Calculated properties

calcium platinum oxide (Ca6PtO8) (Fm-3m) by MS0 -> optical transition energy (median) 8.714 eV
silver indium selenide (AgIn5Se8) (P-42m) by DFT-r2SCAN -> K0 30 GPa
Ni3Mg2Si Laves phase, neutral Mg-on-Ni antisite (MgNi), 24 atoms per supercell by DFT-PBEsol -> density of electronic states g(E) within roughly 0.4 eV on either side of the Fermi level 0.427 states/eV per atom
Sr2Sb2Te (I4/mmm) by r2SCAN+SOC (remark: doubtful: it includes the strain energy of another functional's geometry) -> enthalpy of formation -1.20 eV per atom
calcium aluminum oxide (CaAl2O4) (P21/m), (010)-oriented surface, 3.8-Å-thick slab by DFT (LDA) -> theoretical smallest valence-to-conduction band gap at the same k-point 4.174 eV
BaCuGa2 intermetallic (Cmcm) by PBEsol+U+SOC -> density of electronic states g(E) within roughly 0.4 eV on either side of the Fermi level 0.452 states/eV per atom
padmaite (BiPdSe), (001)-oriented surface, 12.8-Å-thick slab by r2SCAN+SOC -> WF 4.60 eV
Al6PAsSb4 (P1), B substituting for Al (site 6 of 6), 1 in 24 by DFT (LDA) -> theoretical widest gap in the density of states around EF 0.733 eV, theoretical occupied-unoccupied gap 0.733 eV
rubidium lanthanum chloride (Rb3LaCl6) (R-3), neutral Rb vacancy (VRb) (site 2 of 2), pure-element reservoirs, 30-atom supercell by DFT-r2SCAN (remark: doubtful: it includes the strain energy of another functional's geometry) -> defect formation energy 5.82 eV
CoCu2 intermetallic (Fm-3m) by MACE-MPA-0 (machine-learned potential) (remark: without LO-TO splitting) -> ω_max(Γ) 227 1/cm
CaNaClBr2 (Cmcm) by DFT-r2SCAN -> enthalpy of formation -2.29 eV per atom
LaScGa2 intermetallic (P4/mmm) by revTPSS -> enthalpy of formation -0.64 eV per atom
VRh2 intermetallic (Pnma), (001)-oriented surface, 15.3-Å-thick slab by DFT-r2SCAN -> WF 4.36 eV
indium vanadium oxide (InVO4), (001) film, thickness ≈ 7 Å, S substituted for the outermost O by DFT-PBEsol -> mean nearest-neighbour distance 1.966 Å, vertical distance between the top and bottom atoms 8.072 Å, separation between a replacement atom and the closest atom in the rest of the thin film 2.316 Å
Zr3IrRh2Zn3 (P31m), neutral Rh vacancy, 27-atom cell, from the pure elements by BLYP (remark: doubtful: it includes the strain energy of another functional's geometry) -> defect formation energy 2.33 eV
Ta5In intermetallic (C2/m), vanadium replacing Ta (site 1 of 3), substitution level 1/20 by DFT-PBEsol -> substitution energy E_sub -0.05 eV
Co7PdSi2Ge2 (Pm), neutral Ge vacancy (VGe) (site 2 of 2), pure-element reservoirs, 24-atom supercell by DFT (LDA) (remark: doubtful: it includes the strain energy of another functional's geometry) -> defect formation energy 3.50 eV
Ag6ZnGa5 intermetallic (C2/m), neutral Ag-on-Ga antisite (AgGa) (next to 6 Ag and 6 Ga), pure-element reservoirs, 36-atom supercell by DFT-PBEsol -> defect formation energy -0.03 eV
LaMn2GeSi (I4mm), (100) surface, 4.0 Å film by DFT-PBEsol -> surface energy per unit area 1.81 J/m²
indium gallium antimonide (In2GaSb3) (P21), neutral In vacancy (VIn) (site 2 of 2), 24 atoms per supercell by DFT-HSE06 -> theoretical widest gap in the density of states around EF 0.273 eV, theoretical occupied-unoccupied gap 0.000 eV
Au7Cd2Ga2 intermetallic (C2/m) by SevenNet-0 (machine-learned potential) -> enthalpy of formation -0.17 eV per atom
IrNi5 intermetallic (Amm2), neutral Ni vacancy (VNi) (site 3 of 5), 36-atom cell, Ni-rich growth conditions by DFT-PBEsol -> defect formation energy 1.54 eV
Ir3InAl2 (P4/mmm), (110) surface, 8.4 Å film by r2SCAN+rVV10 -> density of electronic states g(E) within roughly 0.2 eV on either side of the Fermi level 0.543 states/eV per atom
TaPd6Cu5 intermetallic (Cmmm), (010)-oriented surface, 17.6-Å-thick slab by DFT-PBEsol -> density of electronic states g(E) within roughly 0.2 eV on either side of the Fermi level 0.322 states/eV per atom